Formula & Space group & System & Method & Remark & Result \\
\hline
orthorhombic Ba6ZnSnO2 (010) & Pmma, orthorhombic & - & RPBE & - & N adsorption energy (RPBE) -0.89 eV \\
orthorhombic FeB2 & Pnma, orthorhombic & - & RPBE & −0.71 eV on another face & N adsorption energy (RPBE) -0.19 eV \\
tetragonal La4Zn2O (001) & I4/mmm, tetragonal & - & RPBE & - & N adsorption energy (RPBE) -0.80 eV \\
orthorhombic Zr3P2S2 (010) & Cmmm, orthorhombic & - & RPBE & - & N adsorption energy (RPBE) 0.52 eV \\
orthorhombic Nd2Ni2In (112) & Immm, orthorhombic & - & RPBE & - & N adsorption energy (RPBE) -0.67 eV \\
tetragonal Rh4Be3 (001) & I4/mmm, tetragonal & - & RPBE & - & N adsorption energy (RPBE) -0.61 eV; O adsorption energy (RPBE) 0.49 eV; RPBE adsorption energy of N relative to that of O -1.09 eV \\
WCoP & Pnma & - & RPBE & −1.48 eV on another face & N adsorption energy (RPBE) -0.31 eV \\
CoNb2O3 & P4/mmm & (100) surface & RPBE & - & N adsorption energy (RPBE) -1.07 eV \\
orthorhombic Ba4SrAs4 (001) & Cmce, orthorhombic & - & RPBE & - & N adsorption energy (RPBE) 0.92 eV \\
tetragonal Al2BiSb & I-42d, tetragonal & - & RPBE & - & N adsorption energy (RPBE) 0.70 eV \\
monoclinic Ca2Rh2In (11-1) & C2/c, monoclinic & - & RPBE & - & N adsorption energy (RPBE) -0.05 eV \\
monoclinic TiTaSi2 (210) & P21/m, monoclinic & - & RPBE & - & N adsorption energy (RPBE) -0.77 eV \\